BiCuRb2Cs3Sb (R3m), at 4 GPa; r2SCAN; V/N: 36.1 Å³/atom
AgYSrSe3 (Cmcm), (100) in-plane biaxial strain of +0.5%; PBEsol; V/N: 24.8 Å³/atom